First-principles data

NbPtAl (P63/mmc) by r²SCAN → plasma frequency 5.40 eV, rms Fermi velocity 5.37 ×10⁵ m/s, resistivity times mean free path 9.51 ×10⁻¹⁶ Ω m², lowest plasma frequency 4.03 eV, highest plasma frequency 7.41 eV, resistivity times mean free path along best axis 5.52 ×10⁻¹⁶ Ω m²
intermetallic Mg₃Pd₇ (C2/m, No. 12) by r²SCAN → plasma frequency 4.34 eV, rms Fermi velocity 4.14 ×10⁵ m/s, resistivity times mean free path 13.8 ×10⁻¹⁶ Ω m², lowest plasma frequency 3.43 eV, highest plasma frequency 4.90 eV, resistivity times mean free path along best axis 11.1 ×10⁻¹⁶ Ω m²
yttrium ruthenium zinc carbide Y₂Ru₂Zn₂C (C2/m, No. 12) by r²SCAN → plasma frequency 3.63 eV, rms Fermi velocity 4.18 ×10⁵ m/s, resistivity times mean free path 16.1 ×10⁻¹⁶ Ω m², lowest plasma frequency 2.75 eV, highest plasma frequency 4.51 eV, resistivity times mean free path along best axis 10.6 ×10⁻¹⁶ Ω m²
intermetallic Ru₂In₂Ga (P4/mbm, No. 127) by r²SCAN → plasma frequency 3.87 eV, rms Fermi velocity 4.91 ×10⁵ m/s, resistivity times mean free path 18.7 ×10⁻¹⁶ Ω m², lowest plasma frequency 2.15 eV, highest plasma frequency 5.97 eV, resistivity times mean free path along best axis 7.77 ×10⁻¹⁶ Ω m²
Heusler SnFeRu₂ by r²SCAN → plasma frequency 4.82 eV, rms Fermi velocity 5.27 ×10⁵ m/s, resistivity times mean free path 12.9 ×10⁻¹⁶ Ω m², spin polarisation of current 63 %
intermetallic Ta₂NiAl (P4mm, No. 99) by r²SCAN → plasma frequency 4.47 eV, rms Fermi velocity 4.55 ×10⁵ m/s, resistivity times mean free path 11.9 ×10⁻¹⁶ Ω m², lowest plasma frequency 3.71 eV, highest plasma frequency 4.80 eV, resistivity times mean free path along best axis 10.3 ×10⁻¹⁶ Ω m²
intermetallic SrTaNbIr₂ (I-4m2, No. 119) by r²SCAN → plasma frequency 3.83 eV, rms Fermi velocity 4.71 ×10⁵ m/s, resistivity times mean free path 16.7 ×10⁻¹⁶ Ω m², lowest plasma frequency 3.02 eV, highest plasma frequency 4.18 eV, resistivity times mean free path along best axis 14.5 ×10⁻¹⁶ Ω m²
yttrium silver germanide Y₃Ag₄Ge₄ (Immm, No. 71) by r²SCAN → plasma frequency 2.95 eV, rms Fermi velocity 5.62 ×10⁵ m/s, resistivity times mean free path 34.4 ×10⁻¹⁶ Ω m², lowest plasma frequency 2.17 eV, highest plasma frequency 3.73 eV, resistivity times mean free path along best axis 24.0 ×10⁻¹⁶ Ω m²
intermetallic Sc₄Ru₅In (P4/mmm, No. 123) by r²SCAN → plasma frequency 5.66 eV, rms Fermi velocity 4.82 ×10⁵ m/s, resistivity times mean free path 8.99 ×10⁻¹⁶ Ω m², lowest plasma frequency 3.75 eV, highest plasma frequency 6.40 eV, resistivity times mean free path along best axis 7.30 ×10⁻¹⁶ Ω m²
nickel iridium germanide NiIr₂Ge₄ (C2/m, No. 12) by r²SCAN → plasma frequency 3.88 eV, rms Fermi velocity 5.54 ×10⁵ m/s, resistivity times mean free path 19.2 ×10⁻¹⁶ Ω m², lowest plasma frequency 2.79 eV, highest plasma frequency 5.16 eV, resistivity times mean free path along best axis 11.0 ×10⁻¹⁶ Ω m²
intermetallic CuInBi (F-43m, No. 216) by r²SCAN → plasma frequency 7.74 eV, rms Fermi velocity 11.2 ×10⁵ m/s, resistivity times mean free path 9.66 ×10⁻¹⁶ Ω m²
copper molybdenum bromide Cu₂MoBr₆ (C2/m, No. 12) by r²SCAN+U+rVV10 → plasma frequency 0.74 eV, rms Fermi velocity 0.95 ×10⁵ m/s, resistivity times mean free path 90.5 ×10⁻¹⁶ Ω m², lowest plasma frequency 0.62 eV, highest plasma frequency 0.91 eV, resistivity times mean free path along best axis 64.4 ×10⁻¹⁶ Ω m²
intermetallic TiCoAl (Pnma, No. 62) by r²SCAN → plasma frequency 2.62 eV, rms Fermi velocity 2.57 ×10⁵ m/s, resistivity times mean free path 20.0 ×10⁻¹⁶ Ω m², lowest plasma frequency 2.25 eV, highest plasma frequency 2.91 eV, resistivity times mean free path along best axis 16.4 ×10⁻¹⁶ Ω m²
nickel silicide Ni₁₉Si₁₂ (C2, No. 5) by r²SCAN → plasma frequency 2.92 eV, rms Fermi velocity 2.74 ×10⁵ m/s, resistivity times mean free path 17.6 ×10⁻¹⁶ Ω m², lowest plasma frequency 2.52 eV, highest plasma frequency 3.14 eV, resistivity times mean free path along best axis 16.0 ×10⁻¹⁶ Ω m²
Sr5Ir3O12 (P-62m) by r²SCAN → plasma frequency 0.87 eV, rms Fermi velocity 1.57 ×10⁵ m/s, resistivity times mean free path 106 ×10⁻¹⁶ Ω m², lowest plasma frequency 0.11 eV, highest plasma frequency 1.50 eV, resistivity times mean free path along best axis 36.0 ×10⁻¹⁶ Ω m²
intermetallic SrZn₅ (Pnma, No. 62) by r²SCAN → plasma frequency 3.71 eV, rms Fermi velocity 5.13 ×10⁵ m/s, resistivity times mean free path 20.2 ×10⁻¹⁶ Ω m², lowest plasma frequency 3.57 eV, highest plasma frequency 3.83 eV, resistivity times mean free path along best axis 19.7 ×10⁻¹⁶ Ω m²
intermetallic Y₃Pd₄In₄ (Immm, No. 71) by r²SCAN → plasma frequency 3.90 eV, rms Fermi velocity 4.58 ×10⁵ m/s, resistivity times mean free path 16.5 ×10⁻¹⁶ Ω m², lowest plasma frequency 3.24 eV, highest plasma frequency 4.86 eV, resistivity times mean free path along best axis 10.5 ×10⁻¹⁶ Ω m²
intermetallic Zr₂Pd₃ (Cmcm, No. 63) by r²SCAN → plasma frequency 3.18 eV, rms Fermi velocity 3.49 ×10⁵ m/s, resistivity times mean free path 18.9 ×10⁻¹⁶ Ω m², lowest plasma frequency 2.96 eV, highest plasma frequency 3.38 eV, resistivity times mean free path along best axis 16.8 ×10⁻¹⁶ Ω m²
Zr3TiZn4 (P4/mmm) by r²SCAN → plasma frequency 1.60 eV, rms Fermi velocity 3.10 ×10⁵ m/s, resistivity times mean free path 62.5 ×10⁻¹⁶ Ω m², lowest plasma frequency 1.36 eV, highest plasma frequency 1.71 eV, resistivity times mean free path along best axis 56.1 ×10⁻¹⁶ Ω m²
intermetallic Ti₂NbPd₈ (C2/m, No. 12) by r²SCAN → plasma frequency 2.93 eV, rms Fermi velocity 3.28 ×10⁵ m/s, resistivity times mean free path 20.7 ×10⁻¹⁶ Ω m², lowest plasma frequency 2.33 eV, highest plasma frequency 3.32 eV, resistivity times mean free path along best axis 14.8 ×10⁻¹⁶ Ω m²
intermetallic ThMg₃Rh₄ (R-3m, No. 166) by r²SCAN → plasma frequency 3.38 eV, rms Fermi velocity 4.93 ×10⁵ m/s, resistivity times mean free path 22.3 ×10⁻¹⁶ Ω m², lowest plasma frequency 2.35 eV, highest plasma frequency 3.79 eV, resistivity times mean free path along best axis 18.1 ×10⁻¹⁶ Ω m²
intermetallic Sr₂MgPd₄Ga₃ (P-4m2, No. 115) by r²SCAN → plasma frequency 4.83 eV, rms Fermi velocity 6.32 ×10⁵ m/s, resistivity times mean free path 13.9 ×10⁻¹⁶ Ω m², lowest plasma frequency 4.41 eV, highest plasma frequency 5.03 eV, resistivity times mean free path along best axis 12.2 ×10⁻¹⁶ Ω m²
intermetallic YRh₄Ga₂ (Pnma, No. 62) by r²SCAN → plasma frequency 2.39 eV, rms Fermi velocity 2.64 ×10⁵ m/s, resistivity times mean free path 24.6 ×10⁻¹⁶ Ω m², lowest plasma frequency 2.07 eV, highest plasma frequency 2.71 eV, resistivity times mean free path along best axis 19.0 ×10⁻¹⁶ Ω m²
intermetallic TiVMn (Amm2, No. 38) by r²SCAN → plasma frequency 2.21 eV, rms Fermi velocity 1.93 ×10⁵ m/s, resistivity times mean free path 21.7 ×10⁻¹⁶ Ω m², lowest plasma frequency 1.86 eV, highest plasma frequency 2.40 eV, resistivity times mean free path along best axis 19.1 ×10⁻¹⁶ Ω m²